## MoCo3Si5 [P3m1], (11-20) surface, 7.5 Å film
HISS results
density of states N(E) averaged over approximately EF ± 0.2 eV: 0.249 states/eV per atom

## MgCdTe2 [Cm], Sb substituting for Cd (site 1 of 2), 1 in 12
TASK results
total spin magnetic moment of the cell: 0.995 μB
maximum local spin moment: 0.336 μB